First-principles data

| crystal | symmetry | system | theory | result | experimental value |
|---|---|---|---|---|---|
| magnesium thioindate (MgIn2S4) | I41/amd, No. 141 | substitutional arsenic on the sulfur site (As(S)), 1/16 substitution | DFT-PBEsol | length of lattice vector a 7.592 angstrom; lattice parameter c 10.91 angstrom; average nearest-neighbor distance at the 4-coordinate dopant site 2.669 angstrom; relative change in mean atomic volume 1.076 % | - |
| ordered W0.25Mo0.75O3 | Cm, No. 8 | - | rev-vdW-DF2 | length of lattice vector a 14.56 angstrom; b lattice parameter 7.442 angstrom; lattice parameter c 3.868 angstrom; ρ 5.406 g/cm3; ⟨d_NN⟩ 1.778 angstrom; ∠(a, c) of the conventional cell 103.4 deg | - |
| Pb2Li6NaKO8 | P1, No. 1 | - | DFT (r2SCAN) | length of lattice vector a 5.842 angstrom; b lattice parameter 5.975 angstrom; lattice parameter c 6.780 angstrom | - |
| ordered MgSe0.25Te0.75 | P-4m2, No. 115 | substitutional phosphorus on the selenium site (P(Se)), 1/4 substitution | DFT-PBEsol | length of lattice vector a 4.536 angstrom; lattice parameter c 12.17 angstrom; average nearest-neighbor distance at the 4-coordinate dopant site 2.552 angstrom; relative change in mean atomic volume -0.487 % | - |
| TlBiSe2 | R-3m | - | DFT-PBE | length of lattice vector a 4.317 angstrom; lattice parameter c 22.91 angstrom | a = 4.24, c = 22.33 Å (rhombohedral, hexagonal axes) |
| Sc2Ge2Te5 | P-3m1 | Sn substituting for Sc, 1 in 8 | rev-vdW-DF2 | length of lattice vector a 4.180 angstrom; lattice parameter c 17.08 angstrom; average nearest-neighbor distance at the 6-coordinate dopant site 3.107 angstrom; relative change in mean atomic volume 0.570 % | - |
| A15 OsMo3 | Pm-3n, No. 223 | - | DFT (r2SCAN) | length of lattice vector a 4.974 angstrom | a = 4.969 Å (A15) |
| cubic Laves phase Rh2Ca | - | substitutional palladium on the rhodium site (Pd(Rh)), 1/16 substitution | DFT-PBE | length of lattice vector a 7.573 angstrom; average nearest-neighbor distance at the 6-coordinate dopant site 2.717 angstrom; relative change in mean atomic volume 0.384 % | - |
| ordered Mg0.5Zn0.5O | P4/mmm, No. 123 | substitutional aluminum on the magnesium site (Al(Mg)), 1/8 substitution | DFT (r2SCAN) | length of lattice vector a 3.007 angstrom; lattice parameter c 4.265 angstrom; average nearest-neighbor distance at the 6-coordinate dopant site 1.985 angstrom; relative change in mean atomic volume 1.268 % | - |
| Al3GaN3P | P3m1, No. 156 | - | DFT-PBE | length of lattice vector a 3.300 angstrom; lattice parameter c 10.88 angstrom | - |
| MoSTe | P63mc, No. 186 | - | PBE+D3(BJ) | length of lattice vector a 3.317 angstrom; lattice parameter c 12.76 angstrom; ρ 6.979 g/cm3; ⟨d_NN⟩ 2.515 angstrom; mean interlayer distance 6.382 angstrom | - |
| WNbS2Se2 | P3m1, No. 156 | substitutional antimony on the selenium site (Sb(Se)) (next to 3 Nb), x_Sb = 12.5% | PBE+D3(BJ) | length of lattice vector a 3.246 angstrom; lattice parameter c 12.67 angstrom; average nearest-neighbor distance at the 3-coordinate dopant site 2.953 angstrom; relative change in mean atomic volume 0.464 % | - |
| PtSnSe4 | P-3m1, No. 164 | substitutional antimony on the tin site (Sb(Sn)), 1/4 substitution | rVV10 | length of lattice vector a 3.893 angstrom; lattice parameter c 11.09 angstrom; average nearest-neighbor distance at the 6-coordinate dopant site 2.837 angstrom; relative change in mean atomic volume 0.218 % | - |
| ordered Sn0.25Ge0.375Si0.375 | P3m1, No. 156 | substitutional aluminum on the silicon site (Al(Si)) (site 3 of 3), x_Al = 16.7% | DFT (r2SCAN) | length of lattice vector a 4.086 angstrom; lattice parameter c 13.71 angstrom; average nearest-neighbor distance at the 4-coordinate dopant site 2.611 angstrom; relative change in mean atomic volume 0.833 % | - |
| GeGa2Sb2Te7 | P3m1, No. 156 | substitutional titanium on the gallium site (Ti(Ga)) (site 1 of 2), 1/8 substitution | rVV10 | length of lattice vector a 4.266 angstrom; lattice parameter c 23.51 angstrom; average nearest-neighbor distance at the 6-coordinate dopant site 2.840 angstrom; relative change in mean atomic volume 0.400 % | - |
| In3Ga4AlSe8 | P3m1 | Hg substituting for Ga (site 1 of 4), 25% Hg | PBE+D3(BJ) | length of lattice vector a 3.885 angstrom; lattice parameter c 32.33 angstrom; average nearest-neighbor distance at the 4-coordinate dopant site 2.684 angstrom; relative change in mean atomic volume 0.820 % | - |